Computed values

With optB86b-vdW on r2SCAN geometries, we obtain for V_N-mediated Bi_N diffusion in tetragonal TaTiN2 (space group I41/amd) (an ordered alloy) (remark: not checked against measurements; activation energies built on it missed their lab check) a diffusion barrier along [010] of 2.79 eV, an upper-bound activation energy for migration in three dimensions of 2.86 eV and an energy of the highest solute–vacancy exchange transition state above the lowest-energy solute–vacancy pair of 1.55 eV.
With PBEsol, we obtain for diffusion of the interstitial O along the coincidence interface of C54 TiSi2(001) with bcc Ta(110) (matched at 6:15 surface cells, rotated by 10.7°, Ta strained by 1.6% and 0.2%, with a the shortest axis and c the longest) (remark: the same calculation in r2SCAN missed its lab check; an idealized interface; the defect probably lies lower away from the interface) a diffusion barrier along [110] of 1.82 eV, a migration energy barrier for the in-plane direction perpendicular to [110] of 1.82 eV, a lowest-direction migration energy relative to bulk of 1.47 eV and a migration barrier in the easiest direction minus the bulk's, plus the segregation energy of -1.24 eV.